DFT results

Formula & Space group & Functional & Result \\
\hline
Zn$_{2}$GaCr$_{3}$Se$_{8}$ & R$\bar{3}$m & r2SCAN & mean vibrational wavenumber of the Zn sublattice 141 cm-1; mean vibrational wavenumber of the Ga sublattice 141 cm-1; mean vibrational wavenumber of the Cr sublattice 227 cm-1; mean vibrational wavenumber of the Se sublattice 161 cm-1 \\
rubidium manganate(VI) & Pnma & r2SCAN+U & arithmetic mean of the phonon frequencies 304 cm-1; Θ$_{D}$ from the first moment of the phonon DOS 582 K; largest phonon band gap 443 cm-1; zero-point energy (ZPE) 56.4 meV per atom; specific isochoric heat capacity c$_{v}$ at T = 298 K 0.482 J g⁻¹ K⁻¹ \\
Na$_{2}$HgO$_{2}$ & I4/mmm & r2SCAN & mean vibrational wavenumber of the Na sublattice 200 cm-1; mean vibrational wavenumber of the Hg sublattice 92 cm-1; mean vibrational wavenumber of the O sublattice 366 cm-1 \\
La$_{6}$MnSn$_{2}$S$_{14}$ & P3 & r2SCAN & mean vibrational wavenumber of the La sublattice 105 cm-1; mean vibrational wavenumber of the Mn sublattice 132 cm-1; mean vibrational wavenumber of the Sn sublattice 149 cm-1; mean vibrational wavenumber of the S sublattice 221 cm-1 \\
SrGaPO & P6$_{3}$mc & r2SCAN & mean vibrational wavenumber of the Sr sublattice 134 cm-1; mean vibrational wavenumber of the Ga sublattice 187 cm-1; mean vibrational wavenumber of the P sublattice 273 cm-1; mean vibrational wavenumber of the O sublattice 400 cm-1 \\
KPt2Se3 & R-3m & r2SCAN+rVV10 & mean vibrational wavenumber of the K sublattice 102 cm-1; mean vibrational wavenumber of the Pt sublattice 126 cm-1; mean vibrational wavenumber of the Se sublattice 177 cm-1 \\
Nb$_{4}$CrSi$_{3}$ & I4/mcm & r2SCAN & mean vibrational wavenumber of the Nb sublattice 190 cm-1; mean vibrational wavenumber of the Cr sublattice 219 cm-1; mean vibrational wavenumber of the Si sublattice 331 cm-1 \\
MnGaSe3 & Pnma & r2SCAN & mean vibrational wavenumber of the Mn sublattice 170 cm-1; mean vibrational wavenumber of the Ga sublattice 172 cm-1; mean vibrational wavenumber of the Se sublattice 135 cm-1 \\